Calculated properties

formula  symmetry  system  method  cell volume per atom [Å³ per atom]
PtPd2NiGe4  Pm, #6  (001)-plane biaxial strain: -2.25%  DFT (PBE)  15.7
Au3Ag2Cu7  P-4m2  -  EAM (force field)  14.2